## F-terminated amorphous HfO2 (6.7 F nm⁻²), surface F atom (bonded to 2 Hf, and to Ti of the adsorbate; 1.7 Å below the adsorbate-free surface's top heavy atom) beside intact adsorbed TiCl4, θ = 0.84 nm⁻²
PBEsol ΔSCF on r2SCAN+rVV10 geometries results
remark: its lab check passed, but had no case like this; one small patch, and a learned potential made the glass; the surface is metastable, as it has a lower form; a bond of the surface opens
F 1s core-level binding energy (CLBE, from the surface's pre-adsorption vacuum level, aligned to one measured peak): 690.85 eV